First-principles data

- PF3 in Ama2, +0.75% biaxial strain in the (100) plane: HSE06+D3 first-shell P bond distance (max.) 1.578 Å, strain perpendicular to the (100) plane -0.438 %
- cubic W in Im-3m, uniaxially strained by -1.5% along [111]: DFT-r2SCAN length of lattice vector a 3.166 Å, crystallographic density D_x 19.25 g cm⁻³, average nearest-neighbour interatomic distance 2.706 Å, minimum first-shell distance around W 2.706 Å, first-shell W bond distance (max.) 2.753 Å, average transverse strain 0.414 %; vs experiment: unstrained W (bcc, Im-3m): a = 3.16 Å (pyrolytic deposit), density = 19.3 g/cm³ (wire)
- monoclinic CoFe8Pt3 in P2/m: HSEsol atomic volume 13.2 Å^3/atom
- LuBiO4 in P21/c: DFT-PBEsol (remark: without LO-TO splitting) highest phonon wavenumber at q = 0 (without LO–TO splitting) 641 cm⁻¹